BaCaN12 [Pm]; HSE06 hybrid DFT (remark: doubtful: the cell and its end members may not have kept one structure); formation energy referenced to the P21/m phases of BaN₆ and CaN₆ 20.36 meV atom⁻¹